The reaction Hf-O + H2S → Hf-SH + H-O of one molecule with one Hf-O bond in a-HfO$_{2}$ (at one 2.28 Å bond picked as typical, with the attacked Hf bonded to 8 O, and the leaving O to 4 Hf at angles of 90°, 97° and 100° to the bond, in the product) was studied in r2SCAN+rVV10 (remark: a learned potential made the glass; other bonds change too; the molecule falls apart with no barrier), where its Hf(attacked)–O(leaving) distance equals 2.85 Å, its Hf···S separation of the attacked centre and the guest molecule's S equals 2.55 Å, its distance d(S–H) between the molecule's S and the H being transferred equals 3.37 Å and its separation between the departing oxygen and the hydrogen being transferred equals 1.05 Å.
The reaction Hf-O + H2 → Hf-H + H-O of one molecule with one Hf-O bond in a-HfAl$_{2}$O$_{5}$ (at one 2.11 Å bond picked as typical, with the attacked Hf bonded to 7 O, and the leaving O to 2 Al and 1 Hf at angles of 100° and 101° to the bond, with the molecule beside it, before it reacts) was studied in r2SCAN+rVV10 (remark: a learned potential made the glass; other bonds change too), where its Hf(attacked)–O(leaving) distance equals 2.12 Å, its r(Hf_attacked–H_mol) for the molecule's attacking atom equals 3.37 Å, its r(attacking H···transferred H) equals 0.75 Å and its separation between the departing oxygen and the hydrogen being transferred equals 2.71 Å.